Simulation summary

The reaction Si-H* + AlMe2Cl → Si-AlMeCl* + CH4 (ligand exchange on a hydrogen-ended surface) on Si(100)-(2×1) with a monolayer of hydrogen (one H on every dimerized Si) (1.18 nm² cell) was studied in HSE06-D3(BJ)//r2SCAN+rVV10 (remark: its k-points omit Γ, so the gap may be too wide), where its lowest unoccupied level of the slab (after the step, with any gaseous product gone, relative to vacuum) equals -3.33 eV.